Calculated properties

Q: What does LAK on r2SCAN geometries give for an O atom (bonded to 1 In and 2 Ga; 3.51 Å from the defect) at interstitial H (charge -1; as a hydroxyl; nearest metals Ga at 2.6 Å, Zn at 2.6 Å, Zn at 2.7 Å, In at 3.0 Å and Ga at 3.2 Å) in glassy InGaZnO4 (remark: such values missed their lab check; a learned potential made the glass; it may ionize in a larger cell; metals trap two of the electrons, and in HSE06 such forms are almost never as stable as charge +1; includes a lasting rearrangement of the glass)?
A: The quadrupole coupling C_Q of ¹⁷O is 4.75 MHz.